Calculated properties

When SrIrCuZn [R3m] is calculated with r2SCAN+D3(BJ)-ATM, the density of states within about 0.2 eV of the Fermi level is 0.408 states/eV per atom and the mean Fermi velocity is 5.111 10⁵ m/s. When Ag2S3SeY2 [Cm, monoclinic] is calculated with hybrid DFT (HSE06), the highest zone-centre vibration of the computed cell is 283.9 cm⁻¹ and the energy of mixing from YAgS2 and YAgSe2 in the C2/m structure is 5.205 meV/atom. We ran DFT (LDA) on InPd3 [Pm-3m, cubic] and found that its calculated band gap is 0.00 eV. When Co3Fe2Mn [P4/mmm, tetragonal] (-2.4% biaxial strain in the (110) plane) is calculated with MACE-MPA-0 (machine-learned potential) (remark: without LO-TO splitting), the highest zone-center phonon is 268 cm⁻¹. We ran MS-PBEl on titanium(II) sulfide [P-6m2, hexagonal] and found that its calculated band gap is 0.00 eV. We ran DFT (LDA) on GeIn5 [P2/m, monoclinic] and found that its density of states within about 0.4 eV of the Fermi level is 0.433 states/eV per atom. We ran PBEsol on HSE06 bands with spin–orbit coupling on AlB2GaN4 [Pm, monoclinic] and found that its electron mobility at 300 K (mean over directions) is 52.28 cm²/(V s) and its hole mobility at 300 K (mean over directions) is 105.6 cm²/(V s). We ran DFT (r2SCAN) on Co2PdPtSi2 [P4mm, tetragonal] (+2.25% uniaxial strain along [110]) and found that its volume is 12.7 Å³ per atom.